First-principles data

compound & space group & case & theory & remark & formation energy [eV] \\
\hline
orthorhombic ZnAgRbS$_{2}$ & Cmme, orthorhombic & neutral Zn monovacancy, 40-atom host supercell, chemical potentials taken from the elemental phases & PET-OMat-S (machine-learned potential) & - & 3.03 \\
hexagonal In$_{2}$RuY$_{6}$ & P$\bar{6}$2m, hexagonal & neutral In-on-Y antisite (13-fold site), 54-atom host supercell, chemical potentials taken from the elemental phases & HSE06 & doubtful: it includes the strain energy of another functional's geometry & -0.41 \\